Calculated properties

(011)-oriented sodium triniobate surface [Ibam, no. 72], O-terminated, with O beneath, from the bulk band edges | r2SCAN | ionization energy: 8.30 eV
zircon-type hafnium silicate, fluorine dopant on an oxygen site paired with an aluminum dopant on a silicon site | PBE0 (remark: Al_Si–F_O(-2) has rearranged away from the named sites; the host may rearrange around Al_Si–F_O(-2)) | trap level E_t − E_v (0/2-): 6.80 eV